* rearranged form of amorphous SiO2 with OH, recoil ejection of Si from the surface, kick along the outward normal to the Si atom and not to its ligands, which has 4 Si-O bonds to the surface or its ligands and lies 2.57 Å below the highest atom, 1.45 nm² cell at 0 K: HSE06 on r²SCAN geometries (remark: not checked against measurements; a learned potential made the glass) E_removal (neutral Si to infinite separation, unrelaxed) 21.03 eV
* fluorinated monoclinic HfO2(-111) surface with 18.3 F atoms per nm², recoil ejection of HfF5 from the surface, HfF5 kicked as a unit along the outward surface normal, shared ligands included, bound by 3 Hf-O and 7 F-Hf bonds, Hf 1.78 Å below the topmost atom, 1.31 nm² supercell, T = 0 K: PBEsol on r²SCAN geometries (remark: not checked against measurements) neutral HfF5 removal energy at frozen geometry 18.27 eV
* p(2×2)-reconstructed Si(100) slab (initially adsorbate-free, tilted dimers) with Br added at a surface density of 8.5 nm⁻², recoil ejection of SiBr3 from the surface, surface-normal impulse toward the vacuum on all of SiBr3, linked to the slab by 1 Si–Si bond, its Si located 1.48 Å below the uppermost atom, 1.18 nm² cell at 0 K: r²SCAN+rVV10 on r²SCAN geometries (remark: the same calculation in r2SCAN missed its lab check on differences between elements' cohesive energies) neutral SiBr3 removal energy at frozen geometry 2.82 eV
* Si0.5Ge0.5(100)-(2 × 1) with singly H-capped dimer atoms and 3.3 × 10¹⁴ cm⁻² of H replaced by Cl, recoil ejection of Cl from the surface, Cl recoil perpendicular to and away from the surface, outermost site, 1 Cl–Si surface bond, cell area 1.22 nm², 0 K: RPBE on r²SCAN geometries (remark: not checked against measurements) E_removal (neutral Cl to infinite separation, unrelaxed) 3.92 eV
* fluorinated alpha-Al2O3 (1-102) bearing 8.2 on-top F/nm² and 8.2 bridge-bonded F/nm², recoil ejection of AlF from the surface, collective outward-normal kick to AlF, 3 Al-O and 2 Al-F surface bonds, Al 1.57 Å below the highest atom, 1.22 nm² cell, 0 K: RPBE on r²SCAN geometries (remark: not checked against measurements) neutral AlF removal energy at frozen geometry 9.05 eV
* F/W(110) at a coverage of 7.1 atoms/nm², recoil ejection of WF2 from the surface, kick along the outward normal to the group WF2 as a whole with ligands that it shared with its neighbours, which has 10 W-W and 3 F-W bonds to the surface and whose W lies 1.55 Å below the highest atom, 0.85 nm² cell at 0 K: r²SCAN+rVV10 on r²SCAN geometries (remark: the same calculation in r2SCAN missed its lab check on differences between elements' cohesive energies) neutral WF2 removal energy at frozen geometry 13.13 eV
* m-ZrO2(001) (bare, reconstructed), recoil ejection of Zr from the surface, momentum imparted along the outward normal to Zr lying 0.92 Å below the uppermost atom and held to the surface by 5 Zr-O bonds, 1.07 nm² surface cell at 0 K: r²SCAN+rVV10 on r²SCAN geometries (remark: not checked against measurements; the free atom's calculated spin isn't the real one's) E_removal (neutral Zr to infinite separation, unrelaxed) 22.49 eV